DFT results

With r2SCAN, we obtain for Cu$_4$ZrS$_4$ (space group I$\bar{4}$2m) (-1.6% biaxial strain in the (110) plane) a calculated electronic band gap of 1.8 eV. Calculations on Ru$_3$PdAl$_4$ (space group Pmmm) with HSEsol yield a calculated electronic band gap of 0.0 eV. With HSE06+D3(BJ), we obtain for ZrPt$_2$Se$_5$Te (space group Cm) a calculated electronic band gap of 0.5 eV. Calculations on Sr2Cu3O5 (space group Cmmm) with HSE06 yield a calculated electronic band gap of 0.0 eV.